[r2SCAN with independent particles and HSE06's gap, at 589 nm] Nb2O5 in I41/amd: birefringence at 589 nm, if that lies below the direct gap = 0.220, refractive index at 589 nm, if that lies below the direct gap = 2.37
[r2SCAN with independent particles and HSE06's gap, at 589 nm] K3Sb4O13B in P-1, no. 2: birefringence at 589 nm, if that lies below the direct gap = 0.020, refractive index at 589 nm, if that lies below the direct gap = 1.76
[r2SCAN with independent particles and HSE06's gap, at 589 nm] Nb2SnO6 in C2/c, no. 15: birefringence at 589 nm, if that lies below the direct gap = 0.331, refractive index at 589 nm, if that lies below the direct gap = 2.62
[r2SCAN with independent particles and HSE06's gap, at 589 nm] gamma-Ge3N4 in Fd-3m: birefringence at 589 nm, if that lies below the direct gap = 0.000, refractive index at 589 nm, if that lies below the direct gap = 2.47
[r2SCAN with independent particles and HSE06's gap, at 589 nm] Mo2WMg2O8 in Cmc2_1, no. 36: birefringence at 589 nm, if that lies below the direct gap = 0.772, refractive index at 589 nm, if that lies below the direct gap = 2.63
[r2SCAN+rVV10 with independent particles and HSE06's gap, at 589 nm] 2H-SnS2 in P-3m1, no. 164: birefringence at 589 nm, if that lies below the direct gap = 0.105, refractive index at 589 nm, if that lies below the direct gap = 2.84
[r2SCAN+rVV10 with independent particles and HSE06's gap, at 589 nm] TiIn2OF4 in Pnma, no. 62: birefringence at 589 nm, if that lies below the direct gap = 0.473, refractive index at 589 nm, if that lies below the direct gap = 2.37
[r2SCAN with independent particles and HSE06's gap, at 589 nm] BS2 in Cm, no. 8: birefringence at 589 nm, if that lies below the direct gap = 0.756, refractive index at 589 nm, if that lies below the direct gap = 2.12
[r2SCAN with independent particles and HSE06's gap, at 589 nm] TiCa4N4 in P-1, no. 2: birefringence at 589 nm, if that lies below the direct gap = 0.080, refractive index at 589 nm, if that lies below the direct gap = 2.52
[r2SCAN with independent particles and HSE06's gap, at 589 nm] AgMoO6As in Pnma, no. 62: birefringence at 589 nm, if that lies below the direct gap = 0.288, refractive index at 589 nm, if that lies below the direct gap = 2.21
[r2SCAN+rVV10 with independent particles and HSE06's gap, at 589 nm] KBrCl4 in I4/mcm: birefringence at 589 nm, if that lies below the direct gap = 0.452, refractive index at 589 nm, if that lies below the direct gap = 2.32
[r2SCAN+rVV10 with independent particles and HSE06's gap, at 589 nm] CuLiS in P6_3/mmc, no. 194: birefringence at 589 nm, if that lies below the direct gap = 0.547, refractive index at 589 nm, if that lies below the direct gap = 2.87
[r2SCAN with independent particles and HSE06's gap, at 589 nm] Rb2OTe in Cmc2_1, no. 36: birefringence at 589 nm, if that lies below the direct gap = 0.057, refractive index at 589 nm, if that lies below the direct gap = 2.05
[r2SCAN+rVV10 with independent particles and HSE06's gap, at 589 nm] Li2B2S5 in Cmcm, no. 63: birefringence at 589 nm, if that lies below the direct gap = 0.467, refractive index at 589 nm, if that lies below the direct gap = 2.17
[r2SCAN+rVV10 with independent particles and HSE06's gap, at 589 nm] Al4Si4C7 in R-3m, no. 166: birefringence at 589 nm, if that lies below the direct gap = 0.174, refractive index at 589 nm, if that lies below the direct gap = 2.67
[r2SCAN with independent particles and HSE06's gap, at 589 nm] Al2Sr3O5Te in P2_13, no. 198: birefringence at 589 nm, if that lies below the direct gap = 0.000, refractive index at 589 nm, if that lies below the direct gap = 1.93